First-principles data

With HSE06, we obtain for the Zr-Ge pair (Zr(Al)–Ge(Al)) in sapphire (alumina) (charge -1, spin 1/2, about C3 symmetry, nucleus: Ge with 3 O at 2.00 to 2.01 Å, part of the defect and with the most spin) (remark: the isotropic part lacks core polarization) a ⁷³Ge A-tensor principal component with the smallest absolute value of -172 MHz, a ⁷³Ge hyperfine principal value A_2 (ordered by magnitude) of -172 MHz and a largest-magnitude principal value of the ⁷³Ge hyperfine tensor of -253 MHz.

Calculations on Ge-site Os in argutite (germanium dioxide) (charge +1, spin 3/2, about D2h symmetry, nucleus: Ge with 6 O at 1.87 to 1.95 Å, 3.48 Å from the atom with the most spin, mean of 4 alike) with HSE06 (remark: the ground state is unsure; the isotropic part lacks core polarization) yield a ⁷³Ge A-tensor principal component with the smallest absolute value of -1.06 MHz, a ⁷³Ge hyperfine principal value A_2 (ordered by magnitude) of -1.07 MHz and a largest-magnitude principal value of the ⁷³Ge hyperfine tensor of -1.47 MHz.